Calculated properties

With HSE06, we obtain for Au substituting for Zn in Ca2MgZnBi4 (C2) (1 in 4) a substitution energy of -0.38 eV.